With MACE-MPA-0 (machine-learned potential), we obtain for cubic PdCo3Fe4 (Im-3m, cubic) (+1.2% [001]/[110] shear strain) a strain energy of 0.767 meV atom⁻¹ and a shear stress σ_s of 1.666 GPa.

With DFT-PBE, we obtain for tetragonal HfSi5Ge6 (P-4m2, tetragonal) (remark: doubtful: it includes the strain energy of another functional's geometry) an enthalpy of formation of 0.17 eV/atom.

With DFT (r2SCAN), we obtain for cubic HfGe (Fm-3m, cubic) a mean density of states in a window of roughly ±0.2 eV centred on E_F of 0.220 states/eV per atom and a ⟨v_F⟩ of 5.609 10⁵ m/s.

With DFT-PBE, we obtain for monoclinic SnZnO2 (Pm, monoclinic) (under biaxial strain of +1.5% in the (001) plane) a strain energy of 1.524 meV atom⁻¹ and a mean in-plane stress (negative in compression) of 1.145 GPa.

Calculations on monoclinic InSc4YN6 (Cm, monoclinic) (under biaxial strain of -1% in the (100) plane) with DFT (r2SCAN) yield a strain energy of 3.255 meV atom⁻¹ and a mean in-plane stress (negative in compression) of -4.086 GPa.

With DFT-PBE, we obtain for tetragonal Cu2SrO2 (I4_1/amd, tetragonal) (under biaxial strain of +0.8% in the (001) plane) a strain energy of 0.368 meV atom⁻¹ and a mean in-plane stress (negative in compression) of 0.642 GPa.

With LAK, we obtain for tetragonal Si2CGe (P-4m2, tetragonal) (uniaxial strain ∥ [110]: +2%) an atomic volume of 15.7 Å³ per atom.

Calculations on KNi2PBr (I4mm) with DFT-PBE yield a mean density of states in a window of roughly ±0.2 eV centred on E_F of 0.711 states/eV per atom.